Simulation summary

[r²SCAN] CdPd8Te6 in P1, triclinic, large pair separation: shortest distance between the two Cd atoms = 4.827 Å